{"formula": "Ba2CrNbO6", "sg": "Fm-3m", "xc": "HSE06", "remark": "not the ground state", "directionally averaged hole effective mass (harmonic mean) [mₑ]": 2.897, "largest atomic spin magnetic moment [μ_B]": 2.604}